Calculated properties

We ran PBE on the NbTaN2(11-20) surface (P-6m2) (4.4 Å thick film) (remark: doubtful: it includes the strain energy of another functional's geometry) and found that its surface energy σ is 2.82 J/m^2.

We ran SevenNet-l3i5+D3(BJ) (machine-learned potential) on the AlGa3As2P2(0 1 0) surface (Cm) (3.9 Å thick film) and found that its surface energy σ is 0.82 J/m^2.

We ran AM05 on the Pd2LaSb2(1 0 0) surface (P4/nmm) (9.3 Å thick film) (remark: doubtful: it includes the strain energy of another functional's geometry) and found that its surface energy σ is 0.89 J/m^2.

When the HgGa(0 0 1) surface (P2_13) (5.7 Å thick film) is calculated with PET-OMat-S (machine-learned potential), the surface energy σ is 0.18 J/m^2.

When the Sn2Sb2Te5(0 1 0) surface (Cm) (6.2 Å thick film) is calculated with PBEsol, the surface energy σ is 0.18 J/m^2.

We ran PET-MAD-S 1.6 (machine-learned potential) on the SrF2(0 0 1) surface (Pnma) (3.7 Å thick film) and found that its surface energy σ is 0.51 J/m^2. Measurements on SrF2 (fluorite, Fm-3m) find a surface energy of 0.26 J/m² (controlled cleavage).

We ran PBE+D3 on the Al3P2As(11-20) surface (P3m1) (7.8 Å thick film) (remark: doubtful: it includes the strain energy of another functional's geometry) and found that its surface energy σ is 1.04 J/m^2.

We ran LDA on the (0001) surface of Ti3Se4 (P63/m) (5.3 Å film) (remark: doubtful: it includes the strain energy of another functional's geometry) and found that its surface energy σ is 1.04 J/m^2.

When the Ni2YB2C(1 0 0) surface (I4/mmm) (5.3 Å thick film) is calculated with RPBE (remark: doubtful: it includes the strain energy of another functional's geometry), the surface energy σ is 2.14 J/m^2.

When the AlScYN3(11-20) surface (P3m1) (9.5 Å thick film) is calculated with PET-OMat-S (machine-learned potential), the surface energy σ is 1.74 J/m^2.

We ran PBE on the SnNiLaH2(11-20) surface (P6_3/mmc) (8.9 Å thick film) and found that its surface energy σ is 1.08 J/m^2.

We ran MACE-MPA-0 (machine-learned potential) on the Cd2CaSb2(10-11) surface (P-3m1) (10.6 Å thick film) and found that its surface energy σ is 0.53 J/m^2.

When the ZnCdTe2(11-20) surface (P3m1) (9.0 Å thick film) is calculated with PW91 (remark: doubtful: it includes the strain energy of another functional's geometry), the surface energy σ is 0.16 J/m^2.

We ran PBE+D3(BJ) on the Al4GaP5(11-20) surface (R3m) (5.8 Å thick film) (remark: doubtful: it includes the strain energy of another functional's geometry) and found that its surface energy σ is 1.18 J/m^2.

When the PdTiSi2(1 1 0) surface (Pmc2_1) (8.8 Å thick film) is calculated with PBE (remark: doubtful: it includes the strain energy of another functional's geometry), the surface energy σ is 1.03 J/m^2.

When the ZrHfO4(1 0 0) surface (Pmmn) (7.1 Å thick film) is calculated with PBE (remark: doubtful: it includes the strain energy of another functional's geometry), the surface energy σ is 0.94 J/m^2.